the TiZnGa (11-20) surface [P-6m2, hexagonal] (16.7 Å thick) was studied in HSE06, where its work function equals 4.68 eV.

the η-AuSn4 (010) surface [Ccce, orthorhombic] (5.9 Å thick) was studied in HSE06 (remark: doubtful: it includes the strain energy of another functional's geometry), where its E_surf equals 0.36 J m⁻².

Within HSE06, K3ScH4F2 [P-1] (remark: doubtful: the cell and its end members may not have kept one structure) is found to have a formation energy referenced to the C2/m phases of K3ScF6 and K3ScH6 of 0.919 meV/atom.

Within LDA, the point defect Fe_Ir in Cs2IrClBr5 [I4mm, tetragonal] (1 of 4 replaced) is found to have an average DOS within approximately ±0.4 eV of the Fermi level of 0.812 states/eV per atom, a spin polarization around the Fermi energy of -15.74 %, a net spin magnetisation per cell of 7.258 μB and a largest atomic spin magnetic moment of 3.363 μB.